Calculated properties

Compound  Space group  Functional  Bulk resistivity times mean free path along the axis where the product is largest [×10⁻¹⁶ Ω m²]
MgAuAl  Pnma  DFT-r2SCAN  16.5
tetragonal NiAu5Zn4  P4/mmm  DFT-r2SCAN  10.9